Formula; Space group; Case; Method; Result; experimental value
IrBiTe; P2₁3, #198; -; SCAN; calculated smallest direct gap 0.998 eV; -
Sc₂S₃; R3̄, #148; under 2 GPa; DFT-HSE06; calculated smallest direct gap 2.775 eV; Sc2S3 (Fddd) at ambient pressure: band gap = 2.8 eV
Cs₂HgGeSe₄; I4̄, #82; -; SCAN; calculated smallest direct gap 1.365 eV; -
BeCdZn₂Se₄; R3m, #160; -; DFT-HSE06; "calculated smallest direct gap 2.110 eV; hole mass (harmonic mean over directions) 0.409 m_e"; -
Ba3Ca3Bi2SbH3; R32; at 8 GPa; DFT-HSE06; calculated smallest direct gap 0.818 eV; -
SO₃; P2₁/c, #14; under biaxial strain of +3% in the (010) plane, other dimensions fixed; GW (G0W0@HSE06); calculated smallest direct gap 9.849 eV; -
CsCl-type BaTe; -; under 1.5 GPa; WC; calculated smallest direct gap 0.836 eV; -
ZrS₂; R3̄m, #166; -; HSE06+D3(BJ); calculated smallest direct gap 2.177 eV; -
Pb2Mg2SeSTe2; Pm; -; DFT-PBEsol; calculated smallest direct gap 0.681 eV; -
Mg₂CdZn₃Te₆; P3m1, #156; biaxial ε_∥ = +0.8%, (0001) plane; ωB97X; calculated smallest direct gap 6.161 eV; -
TlIn₃H₄Se₄; P1, #1; -; HSE06+D3(BJ); "calculated smallest direct gap 1.916 eV; hole mass (harmonic mean over directions) 1.499 m_e"; -
HgZn₄S₅; I4̄, #82; biaxial ε_∥ = +0.8%, (001) plane; DFT-HSE06; calculated smallest direct gap 2.517 eV; -
MgOCl; C2/m, #12; -; DD-r2SCANH; calculated smallest direct gap 7.678 eV; -
Ga2O3; Pbcn; +2% biaxial strain in the (100) plane; DFT-HSE06; calculated smallest direct gap 4.093 eV; unstrained Ga2O3 (β, monoclinic, C2/m): smallest direct gap = 4.76 eV
Sn3Pt2S8Se2; P3m1; -0.5% uniaxial strain along [11-20]; HSE06+D3(BJ); "calculated smallest direct gap 2.122 eV; energy relative to the unstrained cell 0.235 meV/atom; uniaxial stress, positive in tension -0.744 GPa"; -
LuBiO₃; R3̄, #148; under 8 GPa; DFT-PBEsol; calculated smallest direct gap 2.377 eV; -
Ba4S3O; C2/m; -; DFT-HSE06; calculated smallest direct gap 3.160 eV; -
Pb4O2SBr2; C2/m; -; GW (G0W0@HSE06); calculated smallest direct gap 2.930 eV; -
NaLiV₂S₄; P3̄m1, #164; -; DFT-PBEsol; calculated smallest direct gap 0.893 eV; -
LaAgMo₂O₈; I4̄, #82; -; DFT-r2SCAN; calculated smallest direct gap 2.880 eV; -
KRbCdZn2Se4; Cm; -; TASK; calculated smallest direct gap 3.132 eV; -
CsScGeBr3Cl3; P1; on the lattice of RbScGeBr3Cl3; LC-ωPBE; calculated smallest direct gap 9.061 eV; -
Cs₂Ge₂BrCl₅; Cm, #8; -; DFT-HSE06; calculated smallest direct gap 3.777 eV; -
BaTiP2S8; P-3; +4.5% biaxial strain in the (0001) plane; DFT-r2SCAN; calculated smallest direct gap 1.132 eV; -